Within DFT-r2SCAN, Co<sub>3</sub>PtSi<sub>4</sub> (space group R3) (fixed Co<sub>3</sub>NiSi<sub>4</sub> cell) is found to have a basal-plane ρ<sub>e</sub>-ph at 300 K of 34.48 μΩ-cm, a phonon-induced electrical resistivity in the c direction at 300 K of 30.63 μΩ-cm, an electron-phonon coupling parameter of 0.347 and a mean free path of electrons at 300 K of 5.365 nm.
Within DFT-r2SCAN, MgV<sub>4</sub>AlC<sub>2</sub> (space group P-6m2) is found to have a basal-plane ρ<sub>e</sub>-ph at 300 K of 32.99 μΩ-cm, a phonon-induced electrical resistivity in the c direction at 300 K of 108.0 μΩ-cm, an electron-phonon coupling parameter of 0.425 and a mean free path of electrons at 300 K of 4.689 nm.
TaMoRu3Rh3 (space group P-6m2) was studied in DFT-r2SCAN, where its basal-plane ρ<sub>e</sub>-ph at 300 K equals 17.20 μΩ-cm, its phonon-induced electrical resistivity in the c direction at 300 K equals 21.61 μΩ-cm, its electron-phonon coupling parameter equals 0.400 and its mean free path of electrons at 300 K equals 6.967 nm.
Within DFT-r2SCAN, Zr<sub>6</sub>CSb (space group R-3) (fixed Ti<sub>6</sub>CSb cell) is found to have a basal-plane ρ<sub>e</sub>-ph at 300 K of 84.05 μΩ-cm, a phonon-induced electrical resistivity in the c direction at 300 K of 70.85 μΩ-cm, an electron-phonon coupling parameter of 0.675 and a mean free path of electrons at 300 K of 2.172 nm.
Within DFT-PBEsol, ZnLi<sub>3</sub> (space group I4/mmm) is found to have a basal-plane ρ<sub>e</sub>-ph at 300 K of 12.84 μΩ-cm, a phonon-induced electrical resistivity in the c direction at 300 K of 13.30 μΩ-cm, an electron-phonon coupling parameter of 0.519 and a mean free path of electrons at 300 K of 7.456 nm.
Within DFT-r2SCAN, Sc<sub>2</sub>PSe (space group P4/mmm) is found to have a basal-plane ρ<sub>e</sub>-ph at 300 K of 18.46 μΩ-cm, a phonon-induced electrical resistivity in the c direction at 300 K of 17.82 μΩ-cm, an electron-phonon coupling parameter of 0.305 and a mean free path of electrons at 300 K of 8.242 nm.
Within DFT-r2SCAN, YHfCu4 (space group P4/mmm) is found to have a basal-plane ρ<sub>e</sub>-ph at 300 K of 17.55 μΩ-cm, a phonon-induced electrical resistivity in the c direction at 300 K of 58.09 μΩ-cm, an electron-phonon coupling parameter of 0.233 and a mean free path of electrons at 300 K of 9.553 nm.
HfV<sub>3</sub>Ga<sub>2</sub>C<sub>2</sub> (space group P3m1) (fixed HfV<sub>3</sub>Al<sub>2</sub>C<sub>2</sub> cell) was studied in DFT-r2SCAN, where its basal-plane ρ<sub>e</sub>-ph at 300 K equals 31.07 μΩ-cm, its phonon-induced electrical resistivity in the c direction at 300 K equals 60.48 μΩ-cm, its electron-phonon coupling parameter equals 0.331 and its mean free path of electrons at 300 K equals 5.303 nm.
Within DFT-PBEsol, GaAlNAs (space group P3m1) (pressurized to 3 GPa) is found to have a basal-plane ρ<sub>e</sub>-ph at 300 K of 35.17 μΩ-cm, a phonon-induced electrical resistivity in the c direction at 300 K of 47.39 μΩ-cm, an electron-phonon coupling parameter of 0.297 and a mean free path of electrons at 300 K of 13.94 nm.
HfTiSi (space group P-62m) was studied in DFT-r2SCAN, where its basal-plane ρ<sub>e</sub>-ph at 300 K equals 58.09 μΩ-cm, its phonon-induced electrical resistivity in the c direction at 300 K equals 13.52 μΩ-cm, its electron-phonon coupling parameter equals 0.184 and its mean free path of electrons at 300 K equals 8.657 nm.
Within DFT-r2SCAN, VMoC<sub>2</sub> (space group R3m) (fixed TiMoC<sub>2</sub> cell) is found to have a basal-plane ρ<sub>e</sub>-ph at 300 K of 38.07 μΩ-cm, a phonon-induced electrical resistivity in the c direction at 300 K of 25.00 μΩ-cm, an electron-phonon coupling parameter of 0.580 and a mean free path of electrons at 300 K of 3.591 nm.
Within DFT-r2SCAN, Zr<sub>3</sub>NiAgCuAl<sub>3</sub> (space group P-6) (remark: doubtful) is found to have a basal-plane ρ<sub>e</sub>-ph at 300 K of 235.4 μΩ-cm, a phonon-induced electrical resistivity in the c direction at 300 K of 45.42 μΩ-cm, an electron-phonon coupling parameter of 0.395 and a mean free path of electrons at 300 K of 3.634 nm.